Within GGA-PBEsol, Ti2AlN MAX phase (-0.5% biaxial strain in the (0001) plane) is found to have a resistivity from phonons at 300 K (in the basal plane) of 16.10 μΩ cm, a resistivity from phonons at 300 K (along c) of 22.31 μΩ cm, an electron-phonon coupling constant λ of 0.259 and an electrons' mean free path at 300 K of 8.917 nm. Experiment gives unstrained Ti2AlN (211 MAX phase, P63/mmc) a resistivity of 34.3 μΩ cm (300 K, sample b, residual resistivity ratio 2.8). Experiment gives unstrained Ti2AlN (P63/mmc) a resistivity of 25 μΩ cm (300 K, residual resistivity ratio 8.6).